We ran r2SCAN on Ti on Ca's site in CaF2 (space group Fm-3m) and found that its d_min(Ti–F), q = +2 is 1.90 Å, its Ti off-site displacement, q = +2 is 0.25 Å, its d_min(Ti–F), q = +1 is 2.14 Å, its Ti off-site displacement, q = +1 is 0.00 Å, its d_min(Ti–F), q = -2 is 2.29 Å and its Ti off-site displacement, q = -2 is 0.31 Å.